Computed values

[DFT (PBEsol)] Ca2NiPtO6 in P-3m1: hole conductivity effective mass (directional harmonic mean) = 2.395 mₑ
[DFT (PBEsol)] Li3AgI4 in Amm2: electron effective mass = 0.27 mₑ
[rev-vdW-DF2] SbN9 in R-3: volume = 14 Å³ per atom
[DFT (PBEsol)] Cd2Hg3ZnS6 in Cm, at 2 GPa: volume = 23 Å³ per atom
[r2SCAN meta-GGA] GaVO4 in I41/amd: hole conductivity effective mass (directional harmonic mean) = 1.884 mₑ, median optical transition energy E_med = 6.146 eV
[WC] VNb2Si2C5 in P3m1 (remark: doubtful: it includes the strain energy of another functional's geometry): formation enthalpy = 0.1 eV per atom
[DFT (PBEsol)] Pt5CuZn4 in P4/mmm: density of states within about 0.2 eV of the Fermi energy = 0.272 states/eV per atom
[TASK] Ag12CuAu in Cmmm: density of states within about 0.4 eV of the Fermi energy = 0.235 states/eV per atom
[HISS] Ni3AgSn2Sb in Cm, (100) biaxial strain, ε = +1.5%: volume = 17 Å³ per atom
[MACE-MPA-0 (machine-learned potential)] Ti5WMn4 in P4/mmm, under an applied pressure of 4 GPa: compression modulus = 189 GPa
[HSE06 hybrid DFT] ZnBi2O6 in Pnnm: calculated band gap = 1.0 eV; vs experimental value: ZnBi2O6 (P42/mnm): optical gap 1.7 eV (diffuse reflectance)
[PET-MAD-S 1.6 (machine-learned potential)] AlWN3 in Pmc21 (remark: without LO-TO splitting): top zone-centre optical mode = 933 cm-1
[PET-OMAD-S (machine-learned potential)] B5Al3PSb7 in Pmm2: volume = 21 Å³ per atom
[DFT-LDA] Hg3Zn5S7Se in P3m1: volume = 21 Å³ per atom
[r2SCAN meta-GGA] CoPtRu2Al4 in P4mm: wavenumber of the lowest-lying optical phonon at the Brillouin zone centre (negative if imaginary) = 81.13 cm-1
[MACE-MPA-0 (machine-learned potential)] Mn2Ir4GaAl in P4/mmm: formation enthalpy = -0.5 eV per atom